Sc2RuAl (P4/mmm)
functional: r2SCAN meta-GGA
ρλ along the worst axis: 17.8 ×10⁻¹⁶ Ω m²

Ag5In2Ga4 (C2/m)
functional: r2SCAN meta-GGA
ρλ along the worst axis: 14.2 ×10⁻¹⁶ Ω m²

Ba3AgAu3 (Imm2)
functional: r2SCAN meta-GGA
ρλ along the worst axis: 26.6 ×10⁻¹⁶ Ω m²

Sc2GaGe2 (Immm)
functional: r2SCAN meta-GGA
ρλ along the worst axis: 24.7 ×10⁻¹⁶ Ω m²

Zr4PdZn3 (P4/mmm)
functional: r2SCAN meta-GGA
ρλ along the worst axis: 40.0 ×10⁻¹⁶ Ω m²
spin polarisation of the current: 4 %

LaAgAl5 (P4/mmm)
functional: r2SCAN meta-GGA
ρλ along the worst axis: 23.3 ×10⁻¹⁶ Ω m²

Rh5In3 (Cmmm)
functional: r2SCAN meta-GGA
ρλ along the worst axis: 16.1 ×10⁻¹⁶ Ω m²

Ca2Ag2Ge (C2/c)
functional: r2SCAN meta-GGA
ρλ along the worst axis: 81.7 ×10⁻¹⁶ Ω m²

U2PtSi2 (C2/m)
functional: r2SCAN meta-GGA
ρλ along the worst axis: 42.2 ×10⁻¹⁶ Ω m²

SrAl2 (P4/nmm)
functional: r2SCAN meta-GGA
ρλ along the worst axis: 237 ×10⁻¹⁶ Ω m²

SrPt3In2 (P6/mmm)
functional: r2SCAN meta-GGA
ρλ along the worst axis: 35.7 ×10⁻¹⁶ Ω m²

Zr5RuSb2 (I4/mcm)
functional: r2SCAN meta-GGA
ρλ along the worst axis: 24.5 ×10⁻¹⁶ Ω m²

La4IrSe3 (Cmmm)
functional: r2SCAN+rVV10
ρλ along the worst axis: 30.0 ×10⁻¹⁶ Ω m²

YHf3Zr2N6 (C2/m)
functional: r2SCAN meta-GGA
ρλ along the worst axis: 19.6 ×10⁻¹⁶ Ω m²

Ca2Pd2Zn3 (C2/m)
functional: r2SCAN meta-GGA
ρλ along the worst axis: 17.8 ×10⁻¹⁶ Ω m²

MgHf4GaC2 (P-6m2)
functional: r2SCAN meta-GGA
ρλ along the worst axis: 77.3 ×10⁻¹⁶ Ω m²

Rb2InSb2 (C2/m)
functional: r2SCAN+rVV10
ρλ along the worst axis: 551 ×10⁻¹⁶ Ω m²

Ag2Ga5 (R-3m)
functional: r2SCAN meta-GGA
ρλ along the worst axis: 12.7 ×10⁻¹⁶ Ω m²

Cu5Ga6 (Immm)
functional: r2SCAN meta-GGA
ρλ along the worst axis: 11.9 ×10⁻¹⁶ Ω m²

Mg2Ir3Si (Cmmm)
functional: r2SCAN meta-GGA
ρλ along the worst axis: 17.8 ×10⁻¹⁶ Ω m²

Sc2RuCu (P4/mmm)
functional: r2SCAN meta-GGA
ρλ along the worst axis: 11.5 ×10⁻¹⁶ Ω m²

Rh13Ir3 (Amm2)
functional: r2SCAN meta-GGA
ρλ along the worst axis: 7.96 ×10⁻¹⁶ Ω m²

InZr4N3 (P6_3/mmc)
functional: r2SCAN meta-GGA
ρλ along the worst axis: 32.7 ×10⁻¹⁶ Ω m²

K3Zn2O4 (C2/c)
functional: r2SCAN meta-GGA
ρλ along the worst axis: 88.8 ×10⁻¹⁶ Ω m²
spin polarisation of the current: -100 %

CaInGa (C2/m)
functional: r2SCAN meta-GGA
ρλ along the worst axis: 34.2 ×10⁻¹⁶ Ω m²

ZrNi2Al3 (P6/mmm)
functional: r2SCAN meta-GGA
ρλ along the worst axis: 13.9 ×10⁻¹⁶ Ω m²

CaY3Mg8 (P3m1)
functional: r2SCAN meta-GGA
ρλ along the worst axis: 27.5 ×10⁻¹⁶ Ω m²

TiTaNiPd (P4mm)
functional: r2SCAN meta-GGA
ρλ along the worst axis: 19.4 ×10⁻¹⁶ Ω m²

BaPd (Cmcm)
functional: r2SCAN meta-GGA
ρλ along the worst axis: 140 ×10⁻¹⁶ Ω m²

EuRhTeO6 (P-31c)
functional: r2SCAN meta-GGA
ρλ along the worst axis: 288 ×10⁻¹⁶ Ω m²
spin polarisation of the current: 100 %

Nb2Ga3Al4 (C2/m)
functional: r2SCAN meta-GGA
ρλ along the worst axis: 29.7 ×10⁻¹⁶ Ω m²

Rh2Ir3S8 (C2/m)
functional: r2SCAN meta-GGA
ρλ along the worst axis: 61.2 ×10⁻¹⁶ Ω m²